one Bi atom on free-standing monolayer 1H-WSe2 with two neighbouring Se vacancies in the upper face, where it lands from above
functional: r2SCAN+rVV10
QTAIM charge of Bi: 0.14 e
atomic moment of bismuth by Hirshfeld analysis: 0.19 Bohr magnetons
total magnetisation: 1 Bohr magnetons
shortest bismuth–tungsten distance: 2.85 angstrom

single bismuth adatom on suspended monolayer TiS2 (1T polytype) without defects, as adsorbed
functional: r2SCAN+rVV10
QTAIM charge of Bi: 1.25 e
shortest bismuth–sulfur distance: 2.54 angstrom
shortest bismuth–titanium distance: 3.20 angstrom

silicon carbide (P63mc), substitutional Bi on the Si site at the (4,1) stacking fault on the (0001) plane, 4H, Zhdanov sequence towards the Si face, q = +1
functional: r2SCAN (VASP)
Bader charge of Bi at the site nearest the fault plane: 1.3 e
minimum Bi–C separation for the site nearest the fault plane: 2.136 angstrom
Bi off-site displacement (site nearest the fault plane): 0.00 angstrom
Bader charge of Bi far from the fault: 1.3 e
distance from Bi to its nearest C neighbor in the bulk-like region far from the fault: 2.138 angstrom
distance of the Bi atom from its ideal site in the bulk-like region far from the fault: 0.00 angstrom

aluminum (Al) (Fm-3m, cubic), Bi substituting for Al at the (111) coherent twin boundary
functional: r2SCAN (VASP)
Bader charge of Bi at the site nearest the fault plane: -1.1 e
minimum Bi–Al separation for the site nearest the fault plane: 2.937 angstrom
Bi off-site displacement (site nearest the fault plane): 0.00 angstrom
Bader charge of Bi far from the fault: -1.1 e
distance from Bi to its nearest Al neighbor in the bulk-like region far from the fault: 2.937 angstrom
distance of the Bi atom from its ideal site in the bulk-like region far from the fault: 0.00 angstrom